Computed values

| formula | symmetry | method | result |
|---|---|---|---|
| CdAg2GeS2Se2 | Fmm2 | PET-OMat-S (machine-learned potential) | bulk elastic modulus 49 GPa |
| La2Ba2Te3S | Cm | r²SCAN | cell volume per atom 35.8 A^3/atom |